Computed values

## a free-standing (101) film of 5 cation layers cut from tetragonal (P42/nmc) ZrO2, indexed on a 3.6 × 3.6 × 5.2 Å cell, with 3 HCl taken up on each face per 45 Å² cell
r²SCAN+rVV10 results
remark: not checked against measurements
surface stress along the cell's 7.19 Å edge (positive if tensile): -1.01 N/m
surface stress perpendicular to the cell's 7.19 Å edge (positive if tensile): 1.12 N/m
magnitude of the shear surface stress along the cell's 7.19 Å edge: 0.34 N/m